{"formula": "MoNiCu", "sg": "P-6m2", "xc": "DFT-PBEsol", "V/N [A^3/atom]": 12.2}